First-principles data

According to r2SCAN+SOC, half-Heusler MnPtSn in F-43m has a manganese orbital moment m$_{orb}$ for S ∥ a of 0.010 μB, a platinum orbital moment m$_{orb}$ for S ∥ a of 0.011 μB and a tin orbital moment m$_{orb}$ for S ∥ a of -0.003 μB.
According to r2SCAN meta-GGA, CrMnNb$_2$ in P4/mmm has a Bader volume averaged over Nb sites of 15.0 Å3, a Bader volume averaged over Cr sites of 13.7 Å3 and a Bader volume averaged over Mn sites of 14.5 Å3.
At the r2SCAN meta-GGA level, BeF$_{12}$Li$_6$Zr in I4$_1$/amd shows an effective mass of holes in the a–b plane of 19 m₀ and a hole effective mass along [001] of 13 m₀.
At the r2SCAN+rVV10 shifted to the HSE06 gap level, Bi$_2$MgS$_4$ in Fd-3m shows a zero-frequency electronic refractive index of 2.89, a high-frequency relative permittivity of 8.33, a refractive index n (λ = 589 nm) of 3.20, a direct absorption onset at α = 1 μm⁻¹ of 2.88 eV, a calculated excess of the optical onset over the energy gap of 0.60 eV and a direct absorption onset at α = 10 μm⁻¹ of 3.12 eV.
At the r2SCAN meta-GGA level, Ge$_3$In$_6$La$_7$Rh$_5$ in P-6 shows an indium 5s occupation number per atom of 1.2, an occupied In 5s band center relative to the Fermi level of -5.51 eV, an indium 5p occupation number per atom of 2.0, an occupied In 5p band center relative to the Fermi level of -2.24 eV, a germanium 4s occupation number per atom of 1.3 and an occupied Ge 4s band center relative to the Fermi level of -8.39 eV.
According to r2SCAN meta-GGA, Mo$_{14}$NbZr in Cmmm has a ρλ figure of merit along the worst transport axis of 9.56 ×10⁻¹⁶ Ω m².
According to r2SCAN meta-GGA, BNb$_2$ in I4/mcm has a real relative permittivity (n² − k²) at 633 nm of 4.6 and an Im(ε) at 633 nm of 28.
At the r2SCAN+rVV10 level, FeSb in Pmma shows a net spin moment of 1.32 Bohr magnetons per atom.
At the r2SCAN meta-GGA level, Cu$_4$Si$_2$Zr in P4$_2$/mnm shows a mean Bader charge on zirconium atoms of 1.60 e, a mean Bader charge on copper atoms of -0.19 e and a mean Bader charge on silicon atoms of -0.42 e.
At the r2SCAN meta-GGA level, LiPd in P-6m2 shows an enthalpy of formation of -0.41 eV per atom.
According to r2SCAN meta-GGA, CoIr$_2$V in P4/mmm has a size of the spin moment per cobalt atom with spin-orbit interaction included of 1.38 μB.
According to r2SCAN+rVV10, Ac$_4$CaSe$_7$ in Cm has a calculated band gap of 1.52 eV.
According to r2SCAN meta-GGA, Li$_4$O$_5$W in P-1 has a 44 component of the elastic stiffness tensor in Voigt notation of 60.5 GPa, a 55 component of the elastic stiffness tensor in Voigt notation of 67.4 GPa, a 66 component of the elastic stiffness tensor in Voigt notation of 55.8 GPa, a 14 component of the elastic stiffness tensor in Voigt notation of 1.7 GPa, a 15 component of the elastic stiffness tensor in Voigt notation of 5.1 GPa and a 16 component of the elastic stiffness tensor in Voigt notation of -3.5 GPa.
According to r2SCAN+rVV10, C$_7$H$_7$N$_2$O$_8$Pr in P-1 has a mean Bader charge on praseodymium atoms of 2.35 e, a mean Bader charge on carbon atoms of 1.08 e, a mean Bader charge on oxygen atoms of -1.27 e, a mean Bader charge on nitrogen atoms of -1.29 e and a mean Bader charge on hydrogen atoms of 0.41 e.
According to r2SCAN+rVV10, Cl$_6$Ga$_4$H in Pmn2$_1$ has a mean Bader charge on gallium atoms of 1.05 e, a mean Bader charge on hydrogen atoms of -0.35 e and a mean Bader charge on chlorine atoms of -0.64 e.
At the r2SCAN meta-GGA level, Ag$_9$Hf in C2/m shows a mean Bader charge on hafnium atoms of 1.65 e and a mean Bader charge on silver atoms of -0.18 e.
According to r2SCAN meta-GGA, Al$_2$MgPd$_4$Y in R-3m has a DOS at E$_F$ of 0.41 per eV per atom.
At the r2SCAN meta-GGA level, RbKIn2Pb2 in P4mm shows an interband part of Im ε(ω) at a photon energy of 0.5 eV of 6.0, an interband part of Im ε(ω) at a photon energy of 0.75 eV of 5.6, an interband part of Im ε(ω) at a photon energy of 1 eV of 8.9, an interband part of Im ε(ω) at a photon energy of 1.25 eV of 18, an interband part of Im ε(ω) at a photon energy of 1.5 eV of 14 and an interband part of Im ε(ω) at a photon energy of 2 eV of 11.
At the r2SCAN+U level, Rb3MnF7 in P4/mbm shows a net spin moment of 0.27 Bohr magnetons per atom.
At the r2SCAN meta-GGA level, Ga8Ge in Fmmm (remark: elastically unstable) shows a 44 component of the elastic stiffness tensor in Voigt notation of -6.9 GPa, a 55 component of the elastic stiffness tensor in Voigt notation of 23.1 GPa and a 66 component of the elastic stiffness tensor in Voigt notation of 5.5 GPa.
According to r2SCAN meta-GGA, O$_7$Rb$_2$Se$_2$ in C2/c has a Rb-site V$_{zz}$ of 2.75 ×10²¹ V/m², a Rb quadrupolar asymmetry parameter η$_Q$ of 0.79, a magnitude of the Rb quadrupole coupling constant of 8.86 MHz, a highest Rb NQR frequency of 4.87 MHz, a Se-site V$_{zz}$ of 15.2 ×10²¹ V/m² and a Se quadrupolar asymmetry parameter η$_Q$ of 0.10.
At the r2SCAN meta-GGA level, Mo$_3$N$_2$ in R-3m shows a reflectance at 450 nm of 47 %, a reflectance at 550 nm of 50 %, a reflectance at 633 nm of 48 % and a reflectance at 650 nm of 48 %.
According to r2SCAN meta-GGA, Co$_3$Fe$_2$MnSn$_6$ in P2/m has an atomic volume of 18.1 Å^3/atom.
At the r2SCAN+rVV10 level, C$_9$H$_9$N$_3$O$_6$RbS$_2$V in P-1 shows an atomic volume of 11.6 Å^3/atom.